Computed values

the antipolar Pbca phase of HfO$_{2}$ with Ca substituted on 6.25% of the cation sites and 3.12% of the O sites vacant for charge compensation (zero stress, one Hf$_{30}$Ca$_{2}$O$_{62}$ special quasirandom structure (SQS)) was studied in r2SCAN (remark: not checked against measurements), where its E − E_Pca2_1 equals -17.2 meV per formula unit.
Within LDA, tetragonal P42/nmc ZrO$_{2}$ with Ga substituting 12.5% of the cation sites and F substituting 6.25% of the anion sites (zero stress, one Zr$_{28}$Ga$_{4}$O$_{60}$F$_{4}$ special quasirandom structure (SQS)) (remark: the same calculation in r2SCAN+rVV10 missed its lab check) is found to have an E − E_Pca2_1 of -19.5 meV per formula unit.
Within PBEsol, the antipolar Pbca phase of HfO$_{2}$ with Gd substituted on 12.5% of the cation sites and 3.12% of the O sites vacant for charge compensation (zero stress, one Hf$_{28}$Gd$_{4}$O$_{62}$ special quasirandom structure (SQS)) (remark: not checked against measurements) is found to have an E − E_Pca2_1 of -2.2 meV per formula unit.
Within r²SCAN+rVV10, Ga/Ta co-substituted Hf$_{0.5}$Zr$_{0.5}$O$_{2}$ (monoclinic, P21/c) with cation fractions of 12.5% and 12.5%, respectively (zero stress, one Hf$_{12}$Zr$_{12}$Ga$_{4}$Ta$_{4}$O$_{64}$ special quasirandom structure (SQS)) (remark: not checked against measurements) is found to have an E − E_Pca2_1 of -40.9 meV per formula unit.
Within r2SCAN, Ti-doped antipolar orthorhombic Pbca ZrO$_{2}$ with 3.12% of the cation sites occupied by Ti (zero stress, one Zr$_{31}$TiO$_{64}$ special quasirandom structure (SQS)) (remark: not checked against measurements) is found to have an E − E_Pca2_1 of -7.8 meV per formula unit.
Si:ZrO$_{2}$, tetragonal P42/nmc, 6.25% cation-site substitution, dopants ordered into adjacent cation planes in turn perpendicular to the polar-phase c axis (relaxed lattice, Zr$_{30}$Si$_{2}$O$_{64}$ simulation cell) was studied in r²SCAN+rVV10 (remark: this method missed its lab check), where its E − E_Pca2_1 equals -64.3 meV per formula unit.
Te-doped antipolar orthorhombic Pbca Hf$_{0.5}$Zr$_{0.5}$O$_{2}$ with 3.12% of the cation sites occupied by Te (zero stress, one Zr$_{16}$Hf$_{15}$TeO$_{64}$ special quasirandom structure (SQS)) was studied in r2SCAN (remark: not checked against measurements), where its E − E_Pca2_1 equals -8.1 meV per formula unit.
Within r²SCAN+rVV10, Ca/Nb co-substituted Hf$_{0.5}$Zr$_{0.5}$O$_{2}$ (monoclinic, P21/c) with cation fractions of 6.25% and 12.5%, respectively (zero stress, one Hf$_{13}$Zr$_{13}$Nb$_{4}$Ca$_{2}$O$_{64}$ special quasirandom structure (SQS)) (remark: not checked against measurements) is found to have an E − E_Pca2_1 of -53.5 meV per formula unit.
Within PBEsol, Gd/Nb co-substituted HfO$_{2}$ (monoclinic, P21/c) with cation fractions of 3.12% and 3.12%, respectively (zero stress, one Hf$_{30}$GdNbO$_{64}$ special quasirandom structure (SQS)) (remark: not checked against measurements) is found to have an E − E_Pca2_1 of -55.9 meV per formula unit.
tetragonal Hf$_{0.5}$Zr$_{0.5}$O$_{2}$ in P42/nmc with Al at 6.25% and Ge at 3.12% of the cation sites and O vacancies at 1.56% of the O sites for charge neutrality (zero stress, one Zr$_{15}$Hf$_{14}$Al$_{2}$GeO$_{63}$ special quasirandom structure (SQS)) was studied in HSE06 on r²SCAN+rVV10 geometries (remark: the same calculation in r2SCAN+rVV10 missed its lab check; the tetragonal cell is distorted, and is tetragonal only on average), where its E − E_Pca2_1 equals -22.5 meV per formula unit.
Within LDA, dual cation-doped m-Hf$_{0.5}$Zr$_{0.5}$O$_{2}$ (P21/c) with Al on 3.12% and Ga on 3.12% of cation sites and charge-compensating vacancies on 1.56% of O sites (zero stress, one Hf$_{15}$Zr$_{15}$AlGaO$_{63}$ special quasirandom structure (SQS)) (remark: not checked against measurements) is found to have an E − E_Pca2_1 of -41.2 meV per formula unit.
Within r2SCAN, tetragonal (P42/nmc) ZrO2 with Ga on 12.5% of the cation sites and compensating vacancies on 3.12% of the O sites (stress-free, one quasi-random Zr28Ga4O62 cell) (remark: the same calculation in r2SCAN+rVV10 missed its lab check; the polar phase is strongly distorted; the tetragonal cell is distorted, and is tetragonal only on average) is found to have an E − E_Pca2_1 of -32.6 meV per formula unit.